Q: What does HSE06 ΔSCF give for a Hf atom (bonded to 6 O at 2.00 to 2.25 Å; 2.3 Å from the defect's centre; 4.0 Å into the monoclinic HfO2 from the interface) at an O vacancy (charge +2; 5.9 Å into the monoclinic HfO2 from the interface) in a stack of (001)-oriented monoclinic HfO2 on amorphous SiO2 (remark: atoms' shifts narrowly missed their lab check; one small model of the interface; the frozen core made Hf's shifts 21% too large in test molecules)?
A: The Hf 4f core-level shift relative to the mean binding energy inside the defect-free monoclinic HfO2 is 0.60 eV.

Task: estimate the HSE06 ΔSCF result for a Hf atom (bonded to 7 O at 2.00 to 2.44 Å; 3.0 Å from the defect's centre; 3.1 Å into the amorphous HfO2 from the interface) at an O vacancy (charge +2; 1.1 Å into the amorphous HfO2 from the interface) in a stack of all-amorphous HfO2-on-InGa3Zn2O8 stack (remark: atoms' shifts narrowly missed their lab check; one small model of the interface; includes a wider rearrangement of the stack; the frozen core made Hf's shifts 21% too large in test molecules).
Answer: Hf 4f BE shift (reference: mean peak position inside the amorphous HfO2, defect absent) 0.68 eV